Simulation summary

Y4MgTe5 (No. 87) by r2SCAN+rVV10 → field gradient Vzz (Y) 0.75 ×10²¹ V/m², field gradient's asymmetry (Y) 0.56, field gradient Vzz (Mg) 0.33 ×10²¹ V/m², field gradient's asymmetry (Mg) 0.00, quadrupole coupling size (Mg) 1.58 MHz, highest NQR line (Mg) 0.475 MHz
Zr2AsSe6 (No. 12) by r2SCAN+rVV10 → field gradient Vzz (Zr) -2.01 ×10²¹ V/m², field gradient's asymmetry (Zr) 0.28, quadrupole coupling size (Zr) 8.53 MHz, highest NQR line (Zr) 2.52 MHz, field gradient Vzz (As) 4.33 ×10²¹ V/m², field gradient's asymmetry (As) 0.13
La2AgTe4 (No. 11) by r2SCAN+rVV10 → field gradient Vzz (Ag) 5.64 ×10²¹ V/m², field gradient's asymmetry (Ag) 0.37
SrAg5Sn7 (No. 44) by r2SCAN → field gradient Vzz (Sr) -0.48 ×10²¹ V/m², field gradient's asymmetry (Sr) 0.75, quadrupole coupling size (Sr) 3.53 MHz, highest NQR line (Sr) 0.560 MHz